Computed values

Compound; Symmetry; System; Functional; Remark; Result
amorphous oxide with a metal composition of In:Ga:Zn = 5:1:6; -; "In atom (bonded to 5 O; to 6 O without the defect; 2.58 Å from the defect) at an O vacancy (charge +2; the missing O was bonded to 2 In and 2 Zn; nearest metals Zn at 2.1 Å, In at 2.2 Å, In at 2.6 Å, Zn at 2.8 Å and Zn at 3.1 Å)"; DFT-r2SCAN; "such values missed their lab check, which had only other elements; a learned potential made the glass"; "¹¹⁵In quadrupolar coupling constant C_Q 232 MHz; asymmetry parameter of the nuclear quadrupole interaction 0.30"
SiH3N(CH3)2 on Si-terminated C54 TiSi2(111) with 8.8 preadsorbed Br atoms per nm²; -; cell cross-section 1.36 nm^2; rev-vdW-DF2; "the surface itself rearranges; an adsorbed state may be short-lived; it may split as it lands; the layer has a lower arrangement that the search missed; may include a further rebuilding of the surface; the layer is metastable"; "net Bader charge of the adsorbate 0.01 e; change in surface work function after adsorption -0.16 eV; maximum harmonic vibrational wavenumber of the adsorbate 2997 cm⁻¹"
B3-type Al0.67Sc0.33N with cation-site occupancies of 2.08% Ca and 2.08% Ti; -; zero external stress, random alloy modelled by one Al30Sc16TiCaN48 SQS; r2SCAN+rVV10; not checked against measurements; cell parameter a 4.553 Å
Si–O bond cleavage of Si(OH)3–OSi(CH3)3 by H3PO4 in aqueous solution (cluster model of a silylated oxide or low-k dielectric film); -; associative attack at 1 molar etchant, with 3 more water molecules included explicitly; PBE0-D3(BJ)/SMD//B3LYP-D4; this method missed its lab check; "Gibbs free energy of the fourth transition state (H transfer) relative to the separated reactants at 25 °C 71.0 kJ/mol; ΔG(separated reactants → adduct Int4) at 25 °C 73.3 kJ/mol; ΔG of the product complex vs. separated reactants (25 °C) 19.2 kJ/mol"
hafnon (HfSiO4); -; Ti substituting for Hf adjacent to a Si vacancy (TiHf–VSi), charge state -3, total spin 1/2, point group approx. Cs; r2SCAN on HSE06 geometries; -; "net spin magnetization summed over all Hf sites -0.01 electrons; net spin magnetization summed over all O sites 1.00 electrons; net spin magnetization summed over all Si sites 0.01 electrons; net spin magnetization summed over all Ti sites 0.00 electrons"
the aqueous cleavage of the Si-Ge bond of SiH2(GeH3)-GeH3 (a cluster model of SiGe) by HF2⁻; -; 4 further explicit waters, etchant at 1 mol/L, associative path; ωB97M-V/SMD//B3LYP-D4; "this method missed its lab check; in ωB97M-V/SMD it lies below a neighboring minimum, so is no barrier from that side"; Gibbs free energy of the fourth transition state (H transfer) relative to the separated reactants at 25 °C 59.6 kJ/mol
V_O with added S near the a-HfO2/a-InGaZnO4 interface; -; within non-crystalline HfO2, 5.7 Å from interface no. 1; DFT-HSE06; "one site in one model; the passivant doesn't stay bonded at the defect; its depth differs with its charge"; "total spin magnetic moment (q = +5) 1 μ_B; closest-neighbor bond length of the S atom, to O, charge state +5 1.518 Å; intrinsic atomic orbital (IAO) partial charge of S in charge state +5 1.23 e; largest atomic Hirshfeld spin population, on S, charge state +5 0.57 μ_B"
gaseous Re((CH3)3CNH)Cl4; -; -; ωB97M-V//ωB97X-D3(BJ); -; spin multiplicity of the ground state 3
EtSH adsorbed on bare WC(0001), ending in W; -; coverage 1.14 per nm², reacted: split into C2H5S (on W) and H (on W), 1 S-H bond opened; vdW-DF2; "the same calculation in r2SCAN+rVV10 missed its lab check; other products may be lower"; E_ads for reactive adsorption from the gas phase (negative if exothermic) -2.71 eV
WSi2; I4/mmm; vacancy-assisted Bi migration, on the Si sublattice, in a pair with one Si vacancy; DFT-r2SCAN; "this method missed its lab check; may not be converged with the cell's size"; diffusion activation energy at constant vacancy concentration -0.16 eV
Ni(PF3)4_ad on the NiSi(111) facet terminated by both Ni and Si and already bearing PF3 at a surface density of 1.9 nm⁻²; -; cell cross-section 1.54 nm^2; rev-vdW-DF2; -; "longest intra-adsorbate Ni-P bond length 2.10 Å; r(F–P) within the adsorbate 1.58 Å"
HfF4 (100); -; "ligand transfer F* + Al(CH3)3 → CH3* + AlF(CH3)2, which hands CH3 to a top Hf atom (originally bonded to 6 F; already with 2 CH3 in place of as many F), 1.52 nm^2 surface supercell"; r2SCAN+rVV10; "the ligand ends on another atom; the product has a lower form"; ΔZPE of reaction (separated reactants → separated products) 0.03 eV